Calculated properties

1. H3PO4(aq) cleavage of Si-O in Si(CF3)(OH)2-OSiH3, a model cluster for a low-k film or a monolayer of silane, 3 additional explicit H₂O, etchant at 1 mol L⁻¹, associative reaction path: ωB97M-V/C-PCM//B3LYP-D4 (remark: this method missed its lab check) free energy of activation ΔG_act (25 °C, max. rise from reactants or any prior minimum) 48.9 kJ mol⁻¹, per-bond log10 TST rate (rate in s⁻¹) for 1 M etchant at T = 25 °C 4.2
2. cubic boron nitride, Mg(B)–H(i) center, charge -2, atom: Mg with 1 H at 1.58 Å, 4 N at 1.81 to 1.85 Å and 1 B at 2.26 Å, part of the defect: HSE06 ΔSCF on r2SCAN geometries (remark: such values missed their lab check, which had only other elements; the frozen core may make Mg's shifts 10 to 20% too large) Mg 2p core-level binding energy shift relative to substitutional Mg on the B site in charge state -1 -0.81 eV
3. wurtzite aluminum nitride (#186), Ge(Al)–S(N) center, charge -1, spin 1/2, about Cs symmetry, nucleus: Ge with 2 N at 2.00 Å, 1 S at 2.52 Å and 2 Al at 2.58 Å, part of the defect and with the most spin: DD-PBE0 on HSE06 geometries ⁷³Ge quadrupolar coupling constant 67.1 MHz, Voronoi spin population of the atom 0.410 electrons
4. clean InP(111)A-2×2, reaction GaCl3(g) → GaCl2* + Cl* (dissociative adsorption; GaCl2 goes to the P atom and Cl to the In atom) at two bonded surface atoms (bare In and bare P), 1.80 nm² cell: rev-vdW-DF2//r2SCAN+rVV10 (remark: not checked against measurements; other bonds change too) reaction energy from separated reactants to product -2.45 eV
5. alpha-germanium, Al(Ge)–Sb(Ge) center, at the measured lattice, charge 0, atom: Al with 3 Ge at 2.43 Å and 1 Sb at 2.63 Å, part of the defect: r2SCAN ΔSCF (remark: such values missed their lab check, which had only other elements; one k-point can split like atoms by about 0.3 eV) Al 2p core-level binding energy shift relative to substitutional Al on the Ge site in charge state -1 0.45 eV, initial-state contribution to the Al 2p core-level shift relative to substitutional Al on the Ge site in charge state -1 0.44 eV, final-state contribution to the Al 2p core-level shift relative to Al on the Ge site in charge state -1 0.01 eV
6. H interstitial near the nitrided SiO2–4H-SiC(11-20) interface, depth of 4.9 Å in amorphous SiO2 from interface 2, 1 O neighbor(s) in charge state +1, 1 Si neighbor(s) in charge state -1: HSE06 (remark: one site in one model) net spin magnetic moment in charge state 0 1 μB, q_IAO(H), charge state 0 0.01 e, largest atomic Hirshfeld spin population, on H, charge state 0 0.79 μB
7. Ga vacancy near the HfO2/GaN(0001) interface, GaN side of interface 1, the Ga-face (0001) of GaN facing HfO2, 6.1 Å in, 4 N neighbours: HSE06 (remark: one site in one model) net spin magnetic moment in charge state -2 1 μB, d_min(N–N) across the vacancy, q = -2 3.48 Å, largest atomic Hirshfeld spin population, on N, charge state -2 0.74 μB
8. the gas-phase ion-pair formation e⁻ + Ge(dmae)2 → Ge(dmae)⁺ + dmae⁻ + e⁻, dmae: 2-dimethylaminoethoxo: ωB97M-V//ωB97X-D3(BJ) (remark: not checked against measurements) thermochemical reaction threshold ΔE(0 K) 7.65 eV
9. aqueous cleavage of the Si-O bond of Si-OH at a corner of the cube Si8O12, whose other corners bear H (a cluster model of SiO2) by OH⁻, 3 additional explicit H₂O, etchant at 1 mol L⁻¹, associative reaction path: LC-ωPBE-D3(BJ)/SMD//B3LYP-D4 (remark: this method missed its lab check) free energy of activation ΔG_act (25 °C, max. rise from reactants or any prior minimum) 67.8 kJ mol⁻¹, per-bond log10 TST rate (rate in s⁻¹) for 1 M etchant at T = 25 °C 0.9
10. reconstructed m-HfO2(001) (initially bare) with 11.4 per nm² of O→2 F substitutions, recoil ejection of HfF from the surface, outward-normal kick to the whole HfF group incl. shared ligands, 3 Hf-O, 3 Hf-F and 1 F-Hf bonds to the surface, Hf 1.41 Å below the highest atom, 1.06 nm² cell, 0 K: r2SCAN average Bader charge on the bonded F neighbours prior to recoil -0.74 e, average Bader charge on the bonded Hf neighbours prior to recoil 2.73 e, average Bader charge on the bonded O neighbours prior to recoil -1.26 e
11. amorphous GaZnO_x (Ga/Zn = 5/1), O atom (bonded to 3 Ga; 2.54 Å from the defect) at an O vacancy (charge +2; the missing O was bonded to 2 Ga and 1 Zn; nearest metals Ga at 2.1 Å, Ga at 2.5 Å, Zn at 2.6 Å, Ga at 2.9 Å and Ga at 3.3 Å): LAK on r2SCAN geometries (remark: such values missed their lab check; a learned potential made the glass; includes a lasting rearrangement of the glass) ¹⁷O quadrupolar coupling constant C_Q 5.48 MHz
12. amorphous GaZnO_x (Ga/Zn = 1/2), O atom (bonded to 2 Ga and 2 Zn; 3.69 Å from the defect) at interstitial H (charge +1; as a hydroxyl; nearest metals Zn at 2.3 Å, Zn at 2.5 Å, Ga at 2.6 Å, Zn at 2.8 Å and Zn at 2.9 Å): r2SCAN (remark: not checked against measurements; a learned potential made the glass; without the cell's charged background, about 0.2 eV higher per unit of positive charge; with the core hole its sign may differ) initial-state O 1s core-level shift (CLS) from the mean O binding energy in the defect-free film 0.73 eV, initial-state contribution to the O 1s binding energy shift, referenced to the same atom with no defect present 0.18 eV
13. the reaction TaBr5* → TaBr4* + Br* on Si-terminated TaSi2(10-12) precovered with 6.5 I per nm², 1.53 nm² cell: optB88-vdW//rev-vdW-DF2 (remark: the same calculation in rev-vdW-DF2 missed its lab check on clean surfaces' barriers; the surface itself rearranges; the layer rearranges into a higher form than its reference, and a lower one may exist; the search may have missed a lower arrangement of the layer; the clean surface was searched harder than the layer; only an estimate, as no saddle converged; it binds differently on the clean surface) change in apparent activation energy relative to the clean surface, both measured from the gas phase 2.72 eV
14. the product complex of the gas-phase abstraction ReCl5 + SiCl3 → ReCl4 + SiCl4, quartet: PBE0-D3(BJ)//ωB97X-D3(BJ) (ωB97X-V for some structures) (remark: not checked against measurements; strong spin-orbit coupling is left out) relative enthalpy ΔH at 298 K (isolated reactants taken as zero) -213.2 kJ mol⁻¹
15. 4H-SiC (P63mc), Ti on Si's site next to interstitial H, 4H polytype, charge 0, spin 1/2, on the quasi-cubic site of Si, about Cs symmetry, nucleus: Ti with 1 H at 1.78 Å and 5 C at 1.98 to 2.55 Å, part of the defect and with the most spin: HSE06 (remark: not checked against measurements; this charge is never the stable one) nuclear quadrupole coupling constant CQ of ⁴⁷Ti 58.0 MHz, EFG asymmetry parameter η 0.25
16. initially bare wurtzite ZnO(10-10), after adsorbing 11.9 H per nm², 1.34 nm² cell: r2SCAN+rVV10 (remark: a rebuilt layer, which a real surface needn't reach; from a provisional projection) avg. ICOHP (Zn–O back bonds, intact), after modification, surface Zn bound to 1 added H -1.97 eV
17. cobalt (Co) (#225), H atom adsorption on the (111) surface, unreconstructed vicinal (332) surface, B step (close-packed, triangular microfacet), 11.3 Å terraces, H at the step in an fcc hollow, one per 7.3 Å of step, bonded to 1 Co at the step foot and 2 Co of the terrace: PBEsol H magnetic moment 0.0 μB
18. ZrO2(-111) (monoclinic, hydroxylated, bridging OH at 4.5 nm⁻²), surface O atom (bonded to 3 Zr, and to Al of the adsorbate; 0.9 Å below the adsorbate-free surface's top heavy atom) beside intact adsorbed AlMe2Cl, coverage 0.75 × 10¹⁴ cm⁻²: r2SCAN+rVV10 (remark: partly dissociated, with a bond stretched by over 18%; a bond of the surface opens) min. O-Zr bond distance 2.24 Å, maximum O–Zr bond length 2.33 Å, O(surface)-Al(adsorbate) bond distance 1.86 Å
19. amorphous Ga-Zn oxide (Ga:Zn = 2:1), O atom (bonded to 2 Ga and 1 Zn; 2.62 Å from the defect) at an O vacancy holding one H (charge +1; as H on metal; the missing O was bonded to 2 Ga and 1 Zn; nearest metals Ga at 1.6 Å, Zn at 2.4 Å, Ga at 2.4 Å, Ga at 3.1 Å and Ga at 3.1 Å): r2SCAN (remark: not checked against measurements; a learned potential made the glass; without the cell's charged background, about 0.2 eV higher per unit of positive charge; with the core hole its sign may differ) initial-state O 1s core-level shift (CLS) from the mean O binding energy in the defect-free film -0.21 eV, initial-state contribution to the O 1s binding energy shift, referenced to the same atom with no defect present 0.04 eV
20. amorphous InZnO_x (In/Zn = 1/3), O atom (bonded to 2 In and 2 Zn; 3.30 Å from the defect) at interstitial H (charge -1; as H on metal; nearest metals Zn at 1.7 Å, Zn at 1.8 Å, Zn at 2.4 Å, Zn at 3.0 Å and Zn at 3.3 Å): r2SCAN (remark: such values missed their lab check; a learned potential made the glass; it may ionize in a larger cell; usually not the lowest form at this charge) ¹⁷O quadrupolar coupling constant C_Q 2.02 MHz, EFG asymmetry parameter η 0.40
21. α-AlF3(01-12) at its fivefold site, ligand transfer F* + SiCl3(CH3) → Cl* + SiFCl2(CH3), which hands Cl to a top Al atom (originally bonded to 5 F), 1.92 nm² cell: ωB97M-V//r2SCAN+rVV10 (remark: not checked against measurements; the ligand ends on another atom) E(separated products) − E(most strongly bound state found) 1.36 eV
22. titanium nitride (TiN) (#225), cleavage fracture on a (100) plane decorated with Sc_Ti substitutional defects, Sc sheet, 2.79 per nm² or 1 per 4 primitive cells of the plane, charge-balanced cell, separation between atomic planes 2.12 Å apart, outermost atoms Ti and N on either side: r2SCAN (remark: not checked against measurements) change in relaxed cleavage energy per scandium atom (energy of segregation from the crystal to the cleaved surface, negative means embrittlement) -0.37 eV, relative change in relaxed W_sep vs. the pure crystal -5.6 %, energy per unit cross-sectional area to cleave into two relaxed surfaces 2.79 J m-2
23. non-crystalline TiSi2O6, reaction Si-O + NH3 → Si-NH2 + H-O of one molecule with one Si-O bond, scission of a representative 1.63 Å bond, with 4 O around the attacked silicon and 2 Si subtending 126° at the leaving oxygen: PBE0-D3(BJ) on r2SCAN+rVV10 geometries (remark: barely checked against measurements; a learned potential made the glass; other bonds change too; probably about 0.2 eV too low, to judge by coupled cluster on molecules; the search is unsure in glasses with a metal; includes the molecule's move from another atom, where it may react more easily) barrier height from the molecule's lowest-energy configuration adjacent to the bond 2.34 eV
24. amorphous In-Ga-Zn-O (In:Ga:Zn = 2:1:1), In atom (bonded to 5 O; 3.52 Å from the defect) at an O vacancy holding one H (charge -1; as H on metal; the missing O was bonded to 3 In and 1 Zn; nearest metals Zn at 1.7 Å, In at 1.9 Å, In at 2.0 Å, In at 2.4 Å and Ga at 3.7 Å): r2SCAN (remark: such values missed their lab check, which had only other elements; a learned potential made the glass; it may ionize in a larger cell; metals trap two of the electrons, and in HSE06 such forms are almost never as stable as charge +1; the sign means little, as η is near 1) ¹¹⁵In NQCC (C_Q) -133 MHz, EFG asymmetry parameter η 1